Compound; Space group; System; Theory; Remark; Result; experimental value
RbScTe2; #166; -; r²SCAN; -; formation energy per atom -1.48 eV atom⁻¹; -
SrPtAs2O8; #12; fixed BaPtAs2O8 cell; r²SCAN; -; "frequency of the lowest Γ-point optical mode (negative values denote imaginary frequencies) 15.89 cm^-1; relative permittivity ε_r (electronic contribution, averaged over directions) 3.765; zero-frequency electronic refractive index (directional average) 1.940"; -
MgSc2SiN4; #121; -; r2SCAN+D3(BJ); -; "frequency of the lowest Γ-point optical mode (negative values denote imaginary frequencies) 256.4 cm^-1; relative permittivity ε_r (electronic contribution, averaged over directions) 5.357; zero-frequency electronic refractive index (directional average) 2.315; linear birefringence (e-ray index minus o-ray index) 0.033"; -
BaSrLa2I10; #5; -; r²SCAN; -; "m_h* (harmonic average over directions) 0.694 m_0; highest Gamma-point phonon wavenumber of the calculated cell 137.8 cm^-1"; -
L12 TaRh3; -; -3.6% uniaxial strain parallel to [110]; GGA-PBEsol; -; "density of states within about 0.2 eV of the Fermi energy 0.523 states/eV per atom; Fermi-surface average of v_F 5.355 10⁵ m/s; E_strain 30.03 meV atom⁻¹; axial stress under uniaxial loading (tensile positive) -19.39 GPa"; -
La2NiCu; #38; fixed La2PdCu cell; r2SCAN+rVV10; -; calculated VBM–CBM gap 0.00 eV; -
Pd3Cd; Pm-3m; -; PET-MAD-S 1.6 (machine-learned potential); without LO-TO splitting; ω_max(Γ) 203 cm^-1; -
In2Ga2As3Sb; #156; -; GGA-PBEsol; -; bulk modulus B 55 GPa; -
CaCd2Zn2S5; R3m; -; LDA; -; m_h* (harmonic average over directions) 0.445 m_0; -
ZrCuGa5; #123; -; GGA-PBEsol; -; formation energy per atom -0.29 eV atom⁻¹; -
Ag2Al2SO3; #7; -; GGA-PBEsol; doubtful; "relative permittivity ε_r (electronic contribution, averaged over directions) 5.425; zero-frequency electronic refractive index (directional average) 2.329"; -
MgTlAsCl6; #149; -; LDA; -; "elastic stiffness c13 20.42 GPa; elastic stiffness c33 18.66 GPa; elastic stiffness c44 11.89 GPa; Poisson's ratio from the Hill-averaged bulk and shear moduli 0.350; polycrystalline longitudinal elastic wave velocity v_l 3.071 km s⁻¹; transverse acoustic velocity v_T in polycrystalline form 1.476 km s⁻¹"; -
YZrB4; #191; superlattice period 2 + 2; r²SCAN; -; "crystal density 5.548 g cm⁻³; avg. NN distance r_NN 2.115 angstrom; a-axis lattice constant 3.223 angstrom; unit-cell edge length c 14.87 angstrom; mean interatomic distance between yttrium and its 12 nearest neighbouring atoms 2.703 angstrom; mean interatomic distance between zirconium and its 12 nearest neighbouring atoms 2.559 angstrom"; -
CsRbCa2Sb2; #99; -; GGA-PBEsol; -; formation energy per atom -0.82 eV atom⁻¹; -
Mg2TaN3; #12; -; optB86b-vdW; doubtful: it includes the strain energy of another functional's geometry; formation energy per atom -1.32 eV atom⁻¹; -
V2Ir3Si; #123; -; SevenNet-l3i5 (machine-learned potential); -; "G_H 109.3 GPa; E_Hill 293.8 GPa; elastic stiffness c11 463.1 GPa; elastic stiffness c12 199.2 GPa; elastic stiffness c13 252.4 GPa; elastic stiffness c33 489.2 GPa"; -
Pb3MgSe2Te2; #160; -; PET-MAD-S 1.6 (machine-learned potential); without LO-TO splitting; ω_max(Γ) 220 cm^-1; -
Cs3KPt2H4; P-4m2; -; DD-r2SCANH; -; calculated direct gap E_g,dir 3.777 eV; -
MgSn2HgS4; #10; fixed MgSn2HgSe4 cell; HSE12s; -; calculated VBM–CBM gap 0.00 eV; -
In2NP; #156; -; HSEsol; -; atomic volume 19.7 Å3/atom; -
HfMoGa; #129; -; HISS; -; density of states within about 0.4 eV of the Fermi energy 0.299 states/eV per atom; -
CuC2N2Te2; #2; -; HSE06+D3(BJ); -; formation energy per atom 0.54 eV atom⁻¹; -
Mo2Ru; #139; -; rMS-RPBEl; -; atomic volume 15.1 Å3/atom; -
Zr6Ti4CuAg; #139; -; SCAN+rVV10; -; calculated VBM–CBM gap 0.00 eV; -
Mn2FeIn; #216; -; rev-vdW-DF2+SOC; not the ground state; calculated VBM–CBM gap 0.00 eV; -
Sc4Ti4SiGe3; #107; -; r²SCAN; -; formation energy per atom -0.79 eV atom⁻¹; -
Si2STeSe2; Cm; -; HSE06+D3; -; "highest Gamma-point phonon wavenumber of the calculated cell 561.4 cm^-1; mixing enthalpy with respect to Cm Si2SSe3 and Cm Si2STe3 8.038 meV atom⁻¹"; -
chalcopyrite BeGeAs2; -; -; r²SCAN; -; "crystal density 4.848 g cm⁻³; avg. NN distance r_NN 2.303 angstrom; a-axis lattice constant 5.404 angstrom; unit-cell edge length c 10.86 angstrom; As-site bond length averaged over the 4 nearest neighbours 2.347 angstrom"; -
BeSe2; #205; -; HSE; -; calculated direct gap E_g,dir 1.667 eV; -
AlCoMoNi; #47; -; GGA-PBEsol; -; "Poisson's ratio from the Hill-averaged bulk and shear moduli 0.367; polycrystalline longitudinal elastic wave velocity v_l 5.911 km s⁻¹; transverse acoustic velocity v_T in polycrystalline form 2.712 km s⁻¹; Debye temperature derived from elastic moduli 393.1 K"; -
NbO-type molybdenum mononitride; -; -; r²SCAN; -; "crystal density 7.982 g cm⁻³; avg. NN distance r_NN 2.047 angstrom; a-axis lattice constant 4.094 angstrom; Mo-site bond length averaged over the 4 nearest neighbours 2.047 angstrom"; MoN (hexagonal): density 9.2 g/cm³ (298 K)
silver gallium telluride; #160; -; MS0; -; calculated VBM–CBM gap 0.00 eV; AgGaTe2 (chalcopyrite, I-42d): band gap 1.32 eV (298 K, direct)